First-principles data

(010)-oriented Rb₂P₂MnS₆ surface in P2₁/c, No. 14, 12.2 Å thin film; GGA-PBEsol; ionization energy: 3.9 eV